[r2SCAN] CuAu-I ordered In₀.₅Ga₀.₅As, pair made of an As vacancy defect and Ga-site Si, In and Ga in alternate (001) planes (the real alloy is mostly random), charge 0, Cs symmetry, local vibrational mode: the 3rd highest of 3 (remark: may lie within the host's longitudinal optical band): harmonic wavenumber = 281 cm⁻¹, vibrational wavenumber in the harmonic approximation using a cell with 64 sites and a single k point = 278 cm⁻¹, harmonic frequency with the defect's ²⁸Si replaced by ³⁰Si = 276 cm⁻¹
[ωB97X-D3(BJ)] gaseous W(CO)4(NMe3)⁻, doublet, anion of: tetracarbonyl(trimethylamine)tungsten: W Hirshfeld charge = -0.01 e, minimum Hirshfeld charge on a single CO ligand = -0.30 e, most positive Hirshfeld fragment charge of any coordinated CO = -0.26 e, q_Hirshfeld(NMe3) = 0.13 e, Hirshfeld atomic spin population of tungsten = 0.37, minimum Hirshfeld spin population of an individual coordinated CO = -0.06